Simulation summary

Mo in Im-3m, interstitial N, in the lowest form on its migration path
functional: RPBE
remark: the same calculation in PBEsol missed its lab check
P_min, lowest principal value of the elastic dipole tensor Pij (P > 0 for expansion): 6.3 eV
second-largest principal component of the elastic dipole tensor (positive if the defect expands the lattice): 6.3 eV
maximum eigenvalue of the elastic dipole tensor Pij (positive = expansive): 24.8 eV

aqueous cleavage of the Al-N bond of Al(OH)2(H2O)-NHAl(OH)2(H2O) (a cluster model of AlN) by H2O2 (keeping its O-O bond), 3 additional explicit H₂O, etchant at 1 mol L⁻¹, path starting with binding of the new group at the metal center
functional: DLPNO-CCSD(T)/CBS//B3LYP-D4 plus ωB97M-V/SMD solvation
remark: this method missed its lab check; the change with temperature is unreliable; the metal has fewer neighbors than in many solids, so may react far more easily than its film; the metal may hold too few waters; ωB97M-V's barriers on metals are below measured ones; forms with a further bridge, which can be much lower, were left out
decadic logarithm of the Eyring–Polanyi rate per bond in s⁻¹ at 80 °C with etchant at 1 mol dm⁻³: 1.9

amorphous indium gallium zinc oxide with an atomic ratio of In:Ga:Zn = 2:1:1, Zn atom (bonded to 4 O; 3.60 Å from the defect) at an O vacancy (charge +2; the missing O was bonded to 1 In and 2 Ga; nearest metals In at 2.0 Å, Ga at 2.6 Å, Ga at 2.7 Å, Zn at 3.1 Å and Zn at 3.3 Å)
functional: LAK on r²SCAN geometries
remark: such values missed their lab check; a learned potential made the glass; the sign means little, as η is near 1
zinc-67 quadrupolar coupling C_Q: 21.9 MHz

CH3C(CH3)N adsorbed on Si-terminated NiSi2(111)
functional: rev-vdW-DF2
remark: this method missed its lab check
formation energy w.r.t. CH₄(g) + NH₃(g) + H₂(g): 2.27 eV

single fluorine atom on an unsupported h-BN monolayer missing one boron atom
functional: rev-vdW-DF2 on r²SCAN+rVV10 geometries
remark: barely checked against measurements; a lower state that displaces an atom of the sheet isn't counted
energy released on binding the free atom at its most stable site: 3.24 eV
energy relative to ½ F2 (at its deepest site): -2.06 eV
energy relative to an adatom on the pristine sheet (at its deepest site): -1.16 eV

vacancy-compensated In-doped ZrO₂ (monoclinic, P21/c) with 6.25% In on cation sites and 1.56% vacancies on O sites, on a (001) polar-phase template at -2% epitaxial strain, in its own energetically favored orientation, one Zr₃₀In₂O₆₃ quasirandom configuration
functional: r2SCAN
remark: not checked against measurements
one third of the trace of the static dielectric tensor at fixed strain: 18.8
static κ normal to the film at fixed strain, long axis out-of-plane, 2-fold axis in-plane: 16.1
tr(ε∞)/3: 4.82
lowest eigenvalue of the clamped static dielectric tensor: 15.8
intermediate principal static dielectric constant at constant strain: 19.9
ε_max^S (static, largest principal value): 20.7

amorphous InGaZnO₄ with a low mass density of 4.75 g cm⁻³, O atom (bonded to 1 In, 1 Ga and 1 Zn; 3.01 Å from the defect) at an O vacancy holding one H (charge +1; as H on metal; the missing O was bonded to 2 In and 1 Ga; nearest metals Ga at 1.9 Å, In at 2.1 Å, In at 2.5 Å, Ga at 3.3 Å and In at 3.7 Å)
functional: LAK on r²SCAN geometries
remark: such values missed their lab check; a learned potential made the glass
nuclear quadrupole coupling constant C_Q of ¹⁷O: 5.28 MHz

gas-phase dissociation BH3(OMe2) → BH2(OMe2) + H
functional: r²SCAN-D4//ωB97X-D3(BJ)
remark: not checked against measurements
0 K bond dissociation energy: 4.14 eV

isolated Al adatom on H-terminated Si(100)-(2×1) (one H per dimer atom)
functional: PBEsol
remark: the same calculation in r2SCAN+rVV10 missed its lab check on barriers
lowest hopping diffusion barrier: 0.099 eV
adatom migration barrier for hopping in the second most favourable direction: 0.524 eV

dissociative attachment process e + SnF₂(NH₂)₂ → F + SnF(NH₂)₂⁻ in the gas phase
functional: ωB97M-V//ωB97X-D3(BJ)
remark: not checked against measurements
thermochemical threshold at 0 K: 2.29 eV

an O vacancy near the interface of amorphous Al2O3 on amorphous InGaZn4O7, 5.1 Å into the amorphous Al2O3 from interface 2, at a site bonded to 3 Al
functional: HISS
remark: one site in one model; shallow levels aren't counted; a lower structure may be missing
stable charge state q for any EF in the a-InGaZn₄O₇ gap: 2 e

Ru_i in amorphous Ta₃₆Si₁₄N₅₀, starting positions at the largest voids, after relaxation, mean over sites
functional: r2SCAN
remark: a learned potential made the glass
Bader effective charge of Ru at the easiest hop's saddle, positive for electron loss: -0.22 e
Bader atomic volume of Ru at the saddle point of the lowest-barrier jump: 17.0 Å³
magnetic moment on Ru at the transition state for the lowest-energy-barrier hop: 0.0 μ_B
first-neighbor distance of Ru at the saddle of the hop with the lowest activation energy: 2.11 Å